With an optimally tuned hybrid (PBE-based), we obtain for HgZnTe$_2$ (Pna2$_1$) a tuned percentage of short-range HF exchange of 28.3 % and a second central moment of the Wannier function used in the tuning procedure of 4.32 Å².
With an optimally tuned hybrid (PBE-based), we obtain for Ga$_2$GeS (I$\bar{4}$2d) a tuned percentage of short-range HF exchange of 24.9 % and a second central moment of the Wannier function used in the tuning procedure of 4.50 Å².
With an optimally tuned hybrid (PBE-based), we obtain for Ag$_2$ZnSiO$_4$ (Pc) a tuned percentage of short-range HF exchange of 42.0 % and a second central moment of the Wannier function used in the tuning procedure of 0.73 Å².
Calculations on Ba2SrTe3 (Immm) with an optimally tuned hybrid (PBE-based) yield a tuned percentage of short-range HF exchange of 41.8 % and a second central moment of the Wannier function used in the tuning procedure of 3.31 Å².
Calculations on Cd$_3$Zn$_2$TeSe$_4$ (Imm2) with an optimally tuned hybrid (PBE-based) yield a tuned percentage of short-range HF exchange of 34.0 % and a second central moment of the Wannier function used in the tuning procedure of 3.50 Å².
Calculations on In$_2$Te$_5$(I) with an optimally tuned hybrid (PBE-based) yield a tuned percentage of short-range HF exchange of 24.4 % and a second central moment of the Wannier function used in the tuning procedure of 3.58 Å².
With an optimally tuned hybrid (PBE-based), we obtain for GaAlGeSiAs$_2$ (Pmn2$_1$) a tuned percentage of short-range HF exchange of 25.6 % and a second central moment of the Wannier function used in the tuning procedure of 3.87 Å².
Calculations on TlNi$_3$ScHf$_3$Te$_8$ (Cm) with an optimally tuned hybrid (PBE-based) yield a tuned percentage of short-range HF exchange of 32.0 % and a second central moment of the Wannier function used in the tuning procedure of 3.17 Å².